Computed values

Formula, Symmetry, Case, Functional, Remark, Energy of formation [eV]
NiAsS, P213, "neutral S vacancy, 24-atom cell, from the pure elements", DFT-r2SCAN, -, 2.04
CaPPt3, I4mm, "neutral Ca interstitial, 25-atom host supercell, chemical potentials taken from the elemental phases", DFT-HSE06, doubtful: it includes the strain energy of another functional's geometry, 2.34
Ge4IrPt3, Pm, "neutral Ge monovacancy (next to 2 Ge, 1 Ir and 5 Pt), 32-atom host supercell, chemical potentials taken from the elemental phases", PET-OMAD-S (machine-learned potential), -, 1.96
ordered Hg0.5Zn0.5Te, C222, "neutral Te monovacancy (site 2 of 2), 24-atom host supercell, chemical potentials taken from the elemental phases", DFT (LDA), doubtful: it includes the strain energy of another functional's geometry, 2.88
HfInPd2, P4/mmm, "neutral antisite In on the Pd sublattice, 32-atom host supercell, chemical potentials taken from the elemental phases", DFT-PBEsol, -, 1.52
BaHIS, P6_3mc, "neutral O interstitial defect, 32-atom host supercell, chemical potentials taken from the elemental phases", DFT-r2SCAN, -, -1.01
BiS2Sc4, P2_1/m, "neutral antisite Bi on the Sc sublattice (4-fold site), 28-atom host supercell, chemical potentials taken from the elemental phases", DFT-HSE06, doubtful: it includes the strain energy of another functional's geometry, 3.19
CaYAgIn, F-43m, "neutral Y-on-Ca antisite, 32-atom cell, from the pure elements", DFT-PBEsol, -, -0.23
LuO5ScZr, Cmc2_1, "neutral Sc monovacancy, 32-atom host supercell, chemical potentials taken from the elemental phases", DFT-r2SCAN, -, 14.53
MgPt3, I4/mmm, "neutral Mg vacancy, 32-atom cell, Mg-rich", DFT (LDA), doubtful: it includes the strain energy of another functional's geometry, 3.95
Ga5HfRu, P4/mmm, "neutral antisite Ru on the Ga sublattice (11-fold site), 28-atom host supercell, chemical potentials taken from the elemental phases", DFT-PBEsol, -, 0.70
HfSe6Sn2, P-3m1, "neutral Se monovacancy (site 1 of 3), 36-atom host supercell, chemical potentials taken from the elemental phases", rVV10, doubtful, 3.68
BaPdSn3, I4mm, "neutral Pd interstitial, 25-atom host supercell, chemical potentials taken from the elemental phases", DFT-PBEsol, -, -0.12
Hf2RhV3, R-3m, "neutral vanadium monovacancy, 24-atom host supercell, chemical potentials taken from the elemental phases", DFT-r2SCAN, -, 2.98
ZrTaSeTe3, P3m1, "neutral Te vacancy (site 1 of 3), 24-atom cell, from the pure elements", r2SCAN+D3(BJ), -, 1.79
Pd6AuSn12, R-3, "neutral Sn vacancy (4-fold site), 38-atom cell, from the pure elements", DFT (LDA), doubtful: it includes the strain energy of another functional's geometry, 1.65
CuRu2Zn9, P4/mmm, "neutral Ru monovacancy, 48-atom host supercell, chemical potentials taken from the elemental phases", DFT-r2SCAN, -, 0.71
CaO6Pb2Pt, Cmmm, "neutral H interstitial defect, 30-atom host supercell, chemical potentials taken from the elemental phases", DFT-HSE06, doubtful: it includes the strain energy of another functional's geometry, -0.35
CHf6N2, P-31m, "neutral H interstitial defect, 27-atom host supercell, chemical potentials taken from the elemental phases", r2SCAN+SOC, -, -1.14
AlRu4Ti5, P4/mmm, "neutral Al monovacancy, 40-atom host supercell, chemical potentials taken from the elemental phases", DFT-r2SCAN, doubtful, 1.81
Co3Ga2Mn, Cmmm, "neutral Co monovacancy (14-fold site), 24-atom host supercell, chemical potentials taken from the elemental phases", r2SCAN+rVV10, doubtful: it includes the strain energy of another functional's geometry, 0.71
Al4Mo2Sc, I4/mmm, "neutral C interstitial defect, 28-atom host supercell, chemical potentials taken from the elemental phases", SevenNet-l3i5 (machine-learned potential), -, 1.35
Cr2Mn3V, P4/mmm, "neutral Mn monovacancy (next to 4 Cr and 4 V), 24-atom host supercell, chemical potentials taken from the elemental phases", PET-OMat-S (machine-learned potential), -, 2.01
GaNi14Ta, P4/mmm, "neutral Ni monovacancy (site 2 of 5), 32-atom host supercell, chemical potentials taken from the elemental phases", PET-OMat-S (machine-learned potential), -, 1.25
RhCu2Al3, P-3m1, "neutral Al-on-Rh antisite, 36-atom cell, from the pure elements", DFT-HSE06, doubtful: it includes the strain energy of another functional's geometry, 3.55
VSn3S6Se2, Cm, "neutral Sn vacancy (next to 4 S and 2 Se), 24-atom cell, from the pure elements", r2SCAN+D3(BJ)-ATM, doubtful: it includes the strain energy of another functional's geometry, 3.63
Sc2MnPt9, P4/mmm, "neutral Mn-on-Pt antisite (site 1 of 4), 24-atom cell, from the pure elements", DFT-PBEsol, -, 0.37
ordered Si0.5Ge0.25Sn0.25, R3m, "neutral Si monovacancy (next to 4 Ge), 32-atom host supercell, chemical potentials taken from the elemental phases", r2SCAN+SOC, doubtful: it includes the strain energy of another functional's geometry, 2.39
Ag2CaGeSi, I4mm, "neutral Si monovacancy, 25-atom host supercell, chemical potentials taken from the elemental phases", DFT-HSE06, doubtful: it includes the strain energy of another functional's geometry, 1.00
FeY4Zn3, P4/mmm, "neutral antisite Zn on the Fe sublattice, 32-atom host supercell, chemical potentials taken from the elemental phases", PET-OMat-S (machine-learned potential), -, -1.16
ordered Hf0.75Ti0.25Ir3, P4/mmm, "neutral Hf monovacancy (site 1 of 2), 32-atom host supercell, chemical potentials taken from the elemental phases", SevenNet-0 (machine-learned potential), -, 5.61
Au6LaSi2, P4/mmm, "neutral Si monovacancy, 36-atom host supercell, chemical potentials taken from the elemental phases", PET-OMat-S (machine-learned potential), -, 1.13